compound & case & method & remark & result \\
\hline
bilayer of WSiGeN4 (N-Si-N-W-N-Ge-N from the bottom) on MoSi2N4 sliding from AbBcBbA BaAcAaB to AbBcBbA CbBaBbC stacking & stacking order: bottom → top, anions: uppercase, in-plane lattices: strained to match & optB86b-vdW & not checked against measurements & lattice parameter a 2.929 Å; change in the electrostatic potential jump, upper minus lower vacuum -0.4 mV; switchable out-of-plane polarization P_2D (half the absolute change in dipole per area) 0.002 pC/m; peak interlayer shear stress (out of AbBcBbA BaAcAaB stacking) 1203 MPa \\
AbBcA BaCcB to AbBcA CbAaC sliding transition in a bilayer of α-In2Se3-type In2S3 with the fourfold sides outward & 4 GPa out-of-plane compression, bottom-to-top site notation, anions capitalized & rev-vdW-DF2 & not checked against measurements; a layer's own planes slip at some shifts, so it may keep its form only by symmetry & lattice constant a (taken from the isolated layer and kept fixed) 3.891 Å; change in the electrostatic potential jump, upper minus lower vacuum -52.6 mV; switchable out-of-plane polarization P_2D (half the absolute change in dipole per area) 0.233 pC/m \\
a bilayer of GaSe-type In2SSe (S-In-In-Se from the bottom) sliding from AbbA BccB to AbbA CaaC stacking & sites lettered from the bottom, anions in capitals & LDA & not checked against measurements & lattice constant a (taken from the isolated layer and kept fixed) 3.877 Å; change in the electrostatic potential jump, upper minus lower vacuum 0.8 mV; switchable out-of-plane polarization P_2D (half the absolute change in dipole per area) 0.004 pC/m; sliding barrier (out of AbbA BccB stacking) 21.87 meV per unit cell; sliding barrier per area (out of AbbA BccB stacking) 1.680 meV/Å²; sliding barrier (out of AbbA CaaC stacking) 19.16 meV per unit cell \\
AlGaSeTe2 monolayer of the α-In2Se3 structure type, stacked Te-Al-Se-Ga-Te upward from the bottom & initialized polar with the tetrahedrally coordinated metal underneath the octahedrally coordinated one, then relaxed & r2SCAN & not checked against measurements; the polar form is unstable; another form is lower than the polar one & lattice parameter a 4.054 Å; distance between the top and bottom atomic planes 6.52 Å; out-of-plane offset of the central anion from the metals' mean height, positive upward 0.364 Å; out-of-plane 2D polarisation (positive upwards) -8.01 pC/m; V(top vacuum) − V(bottom vacuum) -0.904 V \\